Computed values

Q: What does r²SCAN give for Mo2GaC [P-6m2, No. 187]?
A: The calculated band gap is 0.0 eV.
Experimentally, Mo2GaC (MAX phase) has a band gap of 0 eV (a metal, no gap).

Q: What does HSE give for SrAs2Se3S [P1] (P1 order with 41% unlike pairs)?
A: The calculated band gap is 1.8 eV.